First-principles data

1. grain-boundary diffusion of Si in the fcc Al Σ5 (001) twist boundary: PBEsol (remark: the same calculation in r2SCAN missed its lab check) energy difference between substitutional Si and the most stable state of Si there 0.00 eV, relative energy of the substitutional Si–vacancy pair on Al sites, referenced to the most stable Si state there 0.55 eV, ΔE_int for Si (interstitial or interstitialcy, relative to the most stable Si state there) 0.68 eV
2. Si diffusion along the Σ17 (530)[001] symmetric tilt grain boundary in bcc W: PBEsol (remark: the same calculation in r2SCAN missed its lab check) energy difference between substitutional Si and the most stable state of Si there 0.00 eV, relative energy of the substitutional Si–vacancy pair on W sites, referenced to the most stable Si state there 1.12 eV, ΔE_int for Si (interstitial or interstitialcy, relative to the most stable Si state there) 0.03 eV